Simulation summary

* gas-phase ion-pair formation e⁻ + FeCpH(CO) → FeCp(CO)⁺ + H⁻ + e⁻: B2GP-PLYP-D3(BJ)//ωB97X-D3(BJ) (remark: not checked against measurements; a ground state's spin is unsure) thermochemical threshold at 0 K 8.95 eV
* gas-phase electron–SO2Br collision process yielding the SOBr⁺ fragment ion, a neutral O atom and 2 free electrons: r2SCAN-D4//ωB97X-D3(BJ) (remark: not checked against measurements) thermochemical threshold at 0 K 13.35 eV
* polar dissociation of an isolated VOF3 molecule to VOF2⁺ and F⁻ by electron impact: r2SCAN-D4//ωB97X-D3(BJ) (remark: not checked against measurements) thermochemical threshold at 0 K 12.09 eV
* the gas-phase dissociative electron attachment e⁻ + Ge(OMe)3 → Ge(OMe)2⁻ + OCH3: ωB97M-V//ωB97X-D3(BJ) (remark: not checked against measurements) thermochemical threshold at 0 K 1.19 eV
* dissociative ionization of gaseous NbOBr2 into NbOBr + Br⁺ + 2 e⁻ by electron impact: CCSD(T)//ωB97X-D3(BJ) (remark: not checked against measurements; some of this molecule's thresholds have a large triples correction) thermochemical threshold at 0 K 15.91 eV
* the gas-phase dissociative ionization e⁻ + NOI → NO + I⁺ + 2 e⁻: PBE0-D3(BJ)//ωB97X-D3(BJ) (remark: not checked against measurements) thermochemical threshold at 0 K 11.10 eV
* the gas-phase dissociative ionization e⁻ + GeH2(thf) → GeH(thf) + H⁺ + 2 e⁻, thf: tetrahydrofuran: PBE0-D3(BJ)//ωB97X-D3(BJ) (remark: not checked against measurements) thermochemical threshold at 0 K 16.53 eV
* dissociation of an isolated CoH(CO)2 molecule into Co(CO)2 and H⁻ upon capture of a free electron: PBE0-D3(BJ)//ωB97X-D3(BJ) (remark: not checked against measurements; the double hybrid and the other functionals disagree) thermochemical threshold at 0 K 1.57 eV
* the gas-phase dissociative ionization e⁻ + Rh(CNMe) → Rh + CNMe⁺ + 2 e⁻, CNMe: methyl isocyanide: B2GP-PLYP-D3(BJ)//ωB97X-D3(BJ) (remark: not checked against measurements; a ground state's spin is unsure; an atom's spin-orbit lowering may be too small) thermochemical threshold at 0 K 13.58 eV
* the gas-phase ion-pair formation e⁻ + CoCl2Br → CoCl2⁺ + Br⁻ + e⁻: PBE0-D3(BJ)//ωB97X-D3(BJ) (remark: not checked against measurements) thermochemical threshold at 0 K 8.55 eV
* gas-phase dissociative ionization e⁻ + dmbd → CH3C(CH2)CCH2 + CH3⁺ + 2 e⁻, parent molecule: 2,3-dimethyl-1,3-butadiene: B2GP-PLYP-D3(BJ)//ωB97X-D3(BJ) (remark: this method's mean absolute error is over its lab check's limit) thermochemical threshold at 0 K 13.58 eV
* non-resonant production of the Cu⁺/Cl⁻ ion pair by electron impact on gaseous CuCl: PBE0-D3(BJ)//ωB97X-D3(BJ) (remark: not checked against measurements) thermochemical threshold at 0 K 8.09 eV